La₃P₂O (space group Immm) / DFT-PBEsol / density of states N(E) averaged over approximately E_F ± 0.2 eV: 0.288 states/eV per atom / modulus of rigidity (Hill average): 47.13 GPa / polycrystalline Young's modulus (Hill): 120.0 GPa / ν (Hill average): 0.273 / speed of sound (longitudinal, polycrystalline): 5.051 km/s / polycrystalline transverse sound velocity: 2.824 km/s
Sc2Ru3Ir (space group R-3m), on the lattice of Sc2Fe3Ir / WC / density of states N(E) averaged over approximately E_F ± 0.2 eV: 0.731 states/eV per atom
Sc2HfZn6 (space group P6/mmm) / MS-PBEl / density of states N(E) averaged over approximately E_F ± 0.2 eV: 0.700 states/eV per atom
ditantalum silicide (space group I4/mcm), -1.2% biaxial strain in the (110) plane / DFT-PBEsol / density of states N(E) averaged over approximately E_F ± 0.2 eV: 0.549 states/eV per atom / E(ε) − E(0): 6.167 meV atom⁻¹ / ⟨σ_∥⟩ (tension positive): -5.370 GPa
MgTiPtCu (space group F-43m), on the lattice of MgTiPtPd / SOGGA11 / density of states N(E) averaged over approximately E_F ± 0.2 eV: 0.849 states/eV per atom / mean Fermi velocity ⟨v_F⟩: 3.030 10⁵ m/s
nickel monotelluride (space group Cmcm), on the lattice of PtTe / DFT (r2SCAN) / density of states N(E) averaged over approximately E_F ± 0.2 eV: 0.759 states/eV per atom / mean Fermi velocity ⟨v_F⟩: 4.115 10⁵ m/s / ħω_p (directional average): 4.413 eV / directionally averaged resistivity–mean free path product: 12.97 10⁻¹⁶ Ω m²
Ga₃AlP₂Sb₂ (space group P3m1), on the lattice of Ga3AlP2As2 / OFR2 / density of states N(E) averaged over approximately E_F ± 0.2 eV: 0.027 states/eV per atom
V₃WSi₂ (space group Fmm2), on the lattice of Ta3WSi2 / r²SCAN+SOC / density of states N(E) averaged over approximately E_F ± 0.2 eV: 1.009 states/eV per atom